formula & case & theory & remark & distance of closest approach (at 1000 eV) [Å] & distance of closest approach (at 3000 eV) [Å] \\
\hline
K + Mn system (two neutral atoms in free space) & lowest electronic state found, head-on collision, by centre-of-mass energy & scalar-relativistic Hartree-Fock & not checked against measurements & 0.4882 & 0.3265 \\